Calculations on orthorhombic CGeSi4 (space group Imm2, No. 44) with PW91 (remark: doubtful: it includes the strain energy of another functional's geometry) yield a ΔEf of 0.31 eV/atom.